Simulation summary

| crystal | space group | functional | result |
|---|---|---|---|
| PbSnSTe | P2/m | PET-OMAD-S (machine-learned potential) | volume 28.3 Å³ per atom |
| Sn3NiMn2 | Cmmm | r2SCAN meta-GGA | energy of formation -0.06 eV per atom |